Calculated properties

AlIn₃P₂Sb₂ in Pm, no. 6 by SevenNet-l3i5 (machine-learned potential) (remark: without LO-TO splitting) -> highest phonon wavenumber at q = 0 (without LO–TO splitting) 349 cm^-1